Simulation summary

At the r2SCAN+rVV10 level, ZnRh$_{2}$SiS$_{6}$ (C2/m) shows a calculated E$_{g}$ of 1.05 eV.

According to HSE06, Mn$_{5}$ZrO$_{8}$ (C222$_{1}$) has a calculated E$_{g}$ of 1.53 eV.

At the DD-r2SCANH level, calcium carbide (CaC$_{2}$) (P2) shows a calculated E$_{g}$ of 1.92 eV.

At the HSE06 level, MgHgTe2 (I-42d) shows a calculated E$_{g}$ of 1.63 eV.